Calculated properties

Ca2MnIr3Ga4 (P-4m2) / DFT-r2SCAN / states at the Fermi level per eV per atom of its element (Ca 3d): 0.27 / states at the Fermi level per eV per atom of its element (Mn 3d): 0.55 / states at the Fermi level per eV per atom of its element (Ir 5d): 0.45 / states at the Fermi level per eV per atom of its element (Ga 4s): 0.061 / states at the Fermi level per eV per atom of its element (Ga 4p): 0.37
Rh3MgSr4O12 (Im-3m, no. 229) / DFT-r2SCAN / states at the Fermi level per eV per atom of its element (Sr 4d): 0.062 / states at the Fermi level per eV per atom of its element (Rh 4d): 1.10 / states at the Fermi level per eV per atom of its element (O 2p): 0.20
Ba2Ag5In3 (Ibam) / DFT-r2SCAN / states at the Fermi level per eV per atom of its element (Ba 5d): 0.65 / states at the Fermi level per eV per atom of its element (Ag 4d): 0.056 / states at the Fermi level per eV per atom of its element (In 5s): 0.056 / states at the Fermi level per eV per atom of its element (In 5p): 0.92
Co2TaZr (Amm2, no. 38) / DFT-r2SCAN / states at the Fermi level per eV per atom of its element (Zr 4d): 0.70 / states at the Fermi level per eV per atom of its element (Ta 5d): 0.77 / states at the Fermi level per eV per atom of its element (Co 3d): 0.47
AuNiS2 (R-3m, no. 166) / DFT-r2SCAN / states at the Fermi level per eV per atom of its element (Ni 3d): 0.45 / states at the Fermi level per eV per atom of its element (Au 5d): 0.12 / states at the Fermi level per eV per atom of its element (S 3p): 0.39
USbS (P4/nmm) / DFT-r2SCAN / states at the Fermi level per eV per atom of its element (U 6d): 0.099 / states at the Fermi level per eV per atom of its element (U 5f): 1.08 / states at the Fermi level per eV per atom of its element (Sb 5s): 0.042 / states at the Fermi level per eV per atom of its element (Sb 5p): 0.22 / states at the Fermi level per eV per atom of its element (S 3p): 0.036
Zn11Ca (I41/amd, no. 141) / DFT-r2SCAN / states at the Fermi level per eV per atom of its element (Ca 3d): 0.32 / states at the Fermi level per eV per atom of its element (Zn 3d): 0.004
Au2PdSr5 (I4/mcm, no. 140) / DFT-r2SCAN / states at the Fermi level per eV per atom of its element (Sr 4d): 0.62 / states at the Fermi level per eV per atom of its element (Pd 4d): 0.12 / states at the Fermi level per eV per atom of its element (Au 5d): 0.043
BiMg5 (Pmmn, no. 59) / DFT-r2SCAN / states at the Fermi level per eV per atom of its element (Bi 6s): 0.024 / states at the Fermi level per eV per atom of its element (Bi 6p): 0.30
CoMgLa2 (C2/m, no. 12) / DFT-r2SCAN / states at the Fermi level per eV per atom of its element (La 5d): 0.89 / states at the Fermi level per eV per atom of its element (La 4f): 0.083 / states at the Fermi level per eV per atom of its element (Co 3d): 0.51
Au3Pd2Sr3 (Cmcm, no. 63) / DFT-r2SCAN / states at the Fermi level per eV per atom of its element (Sr 4d): 0.33 / states at the Fermi level per eV per atom of its element (Pd 4d): 0.15 / states at the Fermi level per eV per atom of its element (Au 5d): 0.059
Cr11NiS16 (C2/m, no. 12) / DFT-r2SCAN / states at the Fermi level per eV per atom of its element (Ni 3d): 0.64 / states at the Fermi level per eV per atom of its element (Cr 3d): 0.33 / states at the Fermi level per eV per atom of its element (S 3p): 0.083
RuSc6P2 (P-62m, no. 189) / DFT-r2SCAN / states at the Fermi level per eV per atom of its element (Sc 3d): 0.84 / states at the Fermi level per eV per atom of its element (Ru 4d): 0.55 / states at the Fermi level per eV per atom of its element (P 3p): 0.073
Ga3NiY4 (Pmm2, no. 25) / DFT-r2SCAN / states at the Fermi level per eV per atom of its element (Y 4d): 0.80 / states at the Fermi level per eV per atom of its element (Ni 3d): 0.46 / states at the Fermi level per eV per atom of its element (Ga 4s): 0.012 / states at the Fermi level per eV per atom of its element (Ga 4p): 0.41
Al5V4Ti (P4/mmm, no. 123) / DFT-r2SCAN / states at the Fermi level per eV per atom of its element (Ti 3d): 0.72 / states at the Fermi level per eV per atom of its element (V 3d): 0.77 / states at the Fermi level per eV per atom of its element (Al 3p): 0.12
Pt5Sc4Sr (P4/mmm, no. 123) / DFT-r2SCAN / states at the Fermi level per eV per atom of its element (Sr 4d): 0.59 / states at the Fermi level per eV per atom of its element (Sc 3d): 0.49 / states at the Fermi level per eV per atom of its element (Pt 5d): 0.17
Sc6Pd5 (Cmmm) / DFT-r2SCAN / states at the Fermi level per eV per atom of its element (Sc 3d): 0.60 / states at the Fermi level per eV per atom of its element (Pd 4d): 0.14
PaCoRbS3 (Cmcm, no. 63) / DFT-r2SCAN / states at the Fermi level per eV per atom of its element (Co 3d): 0.53 / states at the Fermi level per eV per atom of its element (Pa 6d): 0.17 / states at the Fermi level per eV per atom of its element (Pa 5f): 0.38 / states at the Fermi level per eV per atom of its element (S 3p): 0.044
Cu2UAs2 (P-3m1, no. 164) / DFT-r2SCAN / states at the Fermi level per eV per atom of its element (U 6d): 0.17 / states at the Fermi level per eV per atom of its element (U 5f): 1.21 / states at the Fermi level per eV per atom of its element (Cu 3d): 0.086 / states at the Fermi level per eV per atom of its element (As 4s): 0.008 / states at the Fermi level per eV per atom of its element (As 4p): 0.14
ZrAuBa2S5 (Cmc21, no. 36) / r2SCAN+rVV10 / states at the Fermi level per eV per atom of its element (Ba 5d): 0.031 / states at the Fermi level per eV per atom of its element (Au 5d): 0.31 / states at the Fermi level per eV per atom of its element (Zr 4d): 0.034 / states at the Fermi level per eV per atom of its element (S 3p): 0.19
Cu14NiMn (Amm2, no. 38) / DFT-r2SCAN / states at the Fermi level per eV per atom of its element (Mn 3d): 0.25 / states at the Fermi level per eV per atom of its element (Ni 3d): 0.47 / states at the Fermi level per eV per atom of its element (Cu 3d): 0.090
Cu4CaSr2O8 (Cmmm, no. 65) / DFT-r2SCAN / states at the Fermi level per eV per atom of its element (Sr 4d): 0.013 / states at the Fermi level per eV per atom of its element (Ca 3d): 0.006 / states at the Fermi level per eV per atom of its element (Cu 3d): 0.37 / states at the Fermi level per eV per atom of its element (O 2p): 0.18
Pd4Ni3SrO12 (Im-3, no. 204) / r2SCAN+U / states at the Fermi level per eV per atom of its element (Sr 4d): 0.023 / states at the Fermi level per eV per atom of its element (Ni 3d): 0.35 / states at the Fermi level per eV per atom of its element (Pd 4d): 0.29 / states at the Fermi level per eV per atom of its element (O 2p): 0.26
SnYTe (P4/nmm, no. 129) / r2SCAN+rVV10 / states at the Fermi level per eV per atom of its element (Y 4d): 0.50 / states at the Fermi level per eV per atom of its element (Sn 5s): 0.046 / states at the Fermi level per eV per atom of its element (Sn 5p): 0.55 / states at the Fermi level per eV per atom of its element (Te 5s): 0.005 / states at the Fermi level per eV per atom of its element (Te 5p): 0.24